Simulation summary

[LDA] CuSiSO2 (Pmc2_1), at 4 GPa: near-Fermi-level density of states (DOS, window half-width ≈ 0.2 eV) = 0.437 states/eV per atom, maximum spin magnetic moment on a single atom = 0.000 μ_B